Simulation summary

With Boltzmann transport at a constant relaxation time (r2SCAN's bands fitted to HSE06's, with spin-orbit coupling), we obtain for β-Li3N (temperature: 300, bands: hse06, doping: 19) a thermoelectric power from the band structure alone for 10¹⁹ holes/cm³ at room temperature of 452 uV/K, a conductivity effective mass m*_c for 10¹⁹ cm⁻³ p-type doping at room temperature of 1.88 m₀, a p-type complexity factor N_v*K* at room temperature and p = 10¹⁹ cm⁻³ of 2.4, a p-type PF_max (300 K, τ = 10 fs) of 13.5 μW/(cm K²), a maximum p-type power factor along the best axis at room temperature (τ = 10 fs) of 17.0 μW/(cm K²) and a p-type power factor anisotropy at room temperature (best-axis peak over worst-axis value at the same doping) of 2.6.
Calculations on K4CdGa12Sb6P4 (I-43m) (temperature: 300, bands: hse06, doping: 19) with Boltzmann transport at a constant relaxation time (r2SCAN's bands fitted to HSE06's, with spin-orbit coupling) yield a thermoelectric power from the band structure alone for 10¹⁹ holes/cm³ at room temperature of 341 uV/K, a conductivity effective mass m*_c for 10¹⁹ cm⁻³ p-type doping at room temperature of 0.80 m₀, a p-type complexity factor N_v*K* at room temperature and p = 10¹⁹ cm⁻³ of 2.3, a p-type PF_max (300 K, τ = 10 fs) of 8.0 μW/(cm K²), a maximum p-type power factor along the best axis at room temperature (τ = 10 fs) of 8.0 μW/(cm K²) and a p-type power factor anisotropy at room temperature (best-axis peak over worst-axis value at the same doping) of 1.0.
With Boltzmann transport at a constant relaxation time (r2SCAN's bands fitted to HSE06's, with spin-orbit coupling), we obtain for MgCd3Sb8 (C222) (temperature: 300, bands: hse06, doping: 19) a thermoelectric power from the band structure alone for 10¹⁹ holes/cm³ at room temperature of 276 uV/K, a conductivity effective mass m*_c for 10¹⁹ cm⁻³ p-type doping at room temperature of 0.40 m₀, a p-type complexity factor N_v*K* at room temperature and p = 10¹⁹ cm⁻³ of 3.1, a p-type PF_max (300 K, τ = 10 fs) of 19.0 μW/(cm K²), a maximum p-type power factor along the best axis at room temperature (τ = 10 fs) of 23.5 μW/(cm K²) and a p-type power factor anisotropy at room temperature (best-axis peak over worst-axis value at the same doping) of 2.0.
With Boltzmann transport at a constant relaxation time (r2SCAN's bands fitted to HSE06's, with spin-orbit coupling), we obtain for Y2TeSe2 (Immm) (temperature: 300, bands: hse06, doping: 19) a thermoelectric power from the band structure alone for 10¹⁹ holes/cm³ at room temperature of 219 uV/K, a conductivity effective mass m*_c for 10¹⁹ cm⁻³ p-type doping at room temperature of 0.43 m₀, a p-type complexity factor N_v*K* at room temperature and p = 10¹⁹ cm⁻³ of 1.3, a p-type PF_max (300 K, τ = 10 fs) of 11.5 μW/(cm K²), a maximum p-type power factor along the best axis at room temperature (τ = 10 fs) of 18.9 μW/(cm K²) and a p-type power factor anisotropy at room temperature (best-axis peak over worst-axis value at the same doping) of 4.4.
With Boltzmann transport at a constant relaxation time (r2SCAN's bands fitted to HSE06's, with spin-orbit coupling), we obtain for InAlSb2 (I-42d) (temperature: 300, bands: hse06, doping: 19) a thermoelectric power from the band structure alone for 10¹⁹ holes/cm³ at room temperature of 227 uV/K, a conductivity effective mass m*_c for 10¹⁹ cm⁻³ p-type doping at room temperature of 0.36 m₀, a p-type complexity factor N_v*K* at room temperature and p = 10¹⁹ cm⁻³ of 1.9, a p-type PF_max (300 K, τ = 10 fs) of 5.0 μW/(cm K²), a maximum p-type power factor along the best axis at room temperature (τ = 10 fs) of 5.0 μW/(cm K²) and a p-type power factor anisotropy at room temperature (best-axis peak over worst-axis value at the same doping) of 1.0.
With Boltzmann transport at a constant relaxation time (r2SCAN's bands fitted to HSE06's, with spin-orbit coupling), we obtain for cubic GeTe (Fm-3m) (temperature: 300, bands: hse06, doping: 19) a thermoelectric power from the band structure alone for 10¹⁹ holes/cm³ at room temperature of 177 uV/K, a conductivity effective mass m*_c for 10¹⁹ cm⁻³ p-type doping at room temperature of 0.05 m₀, a p-type complexity factor N_v*K* at room temperature and p = 10¹⁹ cm⁻³ of 19.0, a p-type PF_max (300 K, τ = 10 fs) of 53.7 μW/(cm K²), a maximum p-type power factor along the best axis at room temperature (τ = 10 fs) of 53.7 μW/(cm K²) and a p-type power factor anisotropy at room temperature (best-axis peak over worst-axis value at the same doping) of 1.0.